DFT-r2SCAN predicts that WBa2O5(0 1 1) in Cmc2_1 has a surface energy of 0.49 J/m2.

DFT-r2SCAN predicts that Ni6SiO8(1 0 0) in Fm-3m has a surface energy of 1.10 J/m2.